DFT results

* HfSi5N8 (Pm): GGA-PBE (remark: doubtful: it includes the strain energy of another functional's geometry) formation energy -1.15 eV per atom
* tetragonal perovskite RbTaO3 (P4mm): MACE-MPA-0 (machine-learned potential) formation energy -2.72 eV per atom
* Al$_{2}$As$_{2}$GaN (No. 156): PET-MAD-S 1.6 (machine-learned potential) formation energy -0.42 eV per atom
* Ag5Cl4Br (C2/m): MACE-MPA-0 (machine-learned potential) formation energy -0.51 eV per atom
* Ag$_{3}$Au$_{3}$In$_{2}$ (No. 25): GGA-PBE (remark: doubtful: it includes the strain energy of another functional's geometry) formation energy 0.00 eV per atom
* HfNiPZr (No. 6): GGA-PBE formation energy -1.00 eV per atom
* Hf2SnGeO8 (Cmmm): GGA-PBE (remark: doubtful: it includes the strain energy of another functional's geometry) formation energy -2.43 eV per atom
* Al$_{3}$Ir (No. 221): PET-MAD-S 1.6 (machine-learned potential) formation energy -0.55 eV per atom
* Al$_{2}$LaLuO$_{6}$ (No. 164): GGA-PBE formation energy -3.14 eV per atom
* GeN$_{4}$SiSn (No. 6): PET-OMAD-S (machine-learned potential) formation energy -0.36 eV per atom
* Hg5ZnSSe5 (Pm): GGA-PBEsol (remark: doubtful: it includes the strain energy of another functional's geometry) formation energy -0.30 eV per atom
* CaF$_{2}$ (No. 62): r²SCAN (remark: doubtful: it includes the strain energy of another functional's geometry) formation energy -4.21 eV per atom; vs experimental value: CaF2 (fluorite, Fm-3m): formation enthalpy = -1215 kJ/mol (298 K)
* ReMo3S8 (Imm2): DFT-LDA formation energy -1.11 eV per atom
* HfO$_{4}$Sn (No. 65): LAK (remark: doubtful: it includes the strain energy of another functional's geometry) formation energy -2.98 eV per atom
* C$_{5}$Si$_{4}$Sn (No. 160): GGA-PBE (remark: doubtful: it includes the strain energy of another functional's geometry) formation energy 0.08 eV per atom
* Ca$_{2}$FeNbO$_{6}$ (No. 11): PBE+U formation energy -2.94 eV per atom